First-principles data

Crystal; Symmetry; Theory; Largest spin moment on one atom [μB]
Y3TiO6; P-62m, #189; HSE03; 0.732
TiFeO2F2; C2/c, #15; PBE+U; 3.750